Calculated properties

Within DFT (r2SCAN), NbLa₂BaN₄ [Cmcm] is found to have a C44 of 24.0 GPa, a C55 of 55.1 GPa and a C66 of 33.1 GPa.
C₁₁H₉NO₄ [P2₁] was studied in r2SCAN+rVV10, where its C11 equals 18.6 GPa, its C12 equals 13.4 GPa, its C13 equals 11.6 GPa, its C22 equals 18.7 GPa, its C23 equals 13.2 GPa and its C33 equals 17.8 GPa.
Within DFT (r2SCAN), NiBaN [P4/mmm] is found to have a C11 of 116 GPa, a C12 of 58.5 GPa, a C13 of 19.8 GPa, a C33 of 417 GPa, a C44 of 17.5 GPa and a C66 of 50.2 GPa.
Ag3TaF8 [C2/c] was studied in DFT (r2SCAN), where its C44 equals 8.3 GPa, its C55 equals 17.2 GPa, its C66 equals 3.7 GPa, its C15 equals 7.1 GPa, its C25 equals 10.6 GPa and its C35 equals 11.2 GPa.
Within r2SCAN+U, VPdF₆ [P1̄] is found to have a C45 of -0.2 GPa, a C46 of 10.7 GPa and a C56 of 21.8 GPa.
Hf2ZrNi2Pd2Sb4 [Pm] was studied in DFT (r2SCAN), where its C46 equals -2.7 GPa.
MnNbO4 [P2/c] was studied in r2SCAN+U (remark: elastically unstable), where its C46 equals 75.2 GPa.
IrNiCa₂N₂ [P4₂/mnm] was studied in DFT (r2SCAN), where its C11 equals 251 GPa, its C12 equals 183 GPa, its C13 equals 56.6 GPa, its C33 equals 131 GPa, its C44 equals 41.0 GPa and its C66 equals 154 GPa.
Within DFT (r2SCAN), alpha-SrSiO₃ is found to have a C11 of 116 GPa, a C12 of 45.9 GPa, a C13 of 63.0 GPa, a C22 of 115 GPa, a C23 of 65.1 GPa and a C33 of 157 GPa.
SnBa₄Te₅ [I4] was studied in r2SCAN+rVV10, where its C11 equals 72.7 GPa, its C12 equals 17.1 GPa, its C13 equals 8.0 GPa, its C33 equals 73.6 GPa, its C44 equals 9.6 GPa and its C66 equals 20.3 GPa.
Within DFT (r2SCAN), In₂FeZr₆ [P6̄2m] is found to have a C11 of 161 GPa, a C12 of 76.2 GPa, a C13 of 61.9 GPa, a C33 of 157 GPa and a C44 of 53.3 GPa.
Within r2SCAN+U, La2MnGaO6 [P21/c] is found to have a C46 of -1.9 GPa.